r²SCAN+rVV10 predicts that Hf3Nb6Se in Cmcm, orthorhombic has a magnetization M of 0.0 μB per atom.

r²SCAN predicts that Na2FeO3 in Cc has a theoretical density of 3.42 g/cm3, an E_hull (compound itself excluded from the hull) of 38 meV/atom and an energy of cohesion of 4.20 eV atom⁻¹.

r²SCAN+U+rVV10 fit to orders, mean field predicts that cesium vanadium trichloride in P63/mmc, hexagonal (transition: Néel) has a T_N^MF (total-energy mapping) of 508 K.

r²SCAN gives UIr2Be2 in I4/mmm, tetragonal a highest magnetic moment on any atom of 2.06 μ_B, a magnetic polarization J of 0.36 T, a magnitude of the spin polarisation P at the Fermi energy of 72 % and an energy of the lowest non-ferromagnetic order relative to the ferromagnetic state of 48 meV per magnetic atom.

GGA-PBEsol predicts that LuPaIr2 in P21/c has a cell volume per atom of 20 A^3/atom.

r²SCAN+U gives La2MgMnO6 in R-3, rhombohedral a magnetization M of 0.0 μB per atom.

r²SCAN+rVV10 predicts that Sc3InO6 in R3, rhombohedral has a cell volume per atom of 12 A^3/atom.

LDA predicts that TiCrAs in P-62m, hexagonal has a calculated energy gap of 0.0 eV.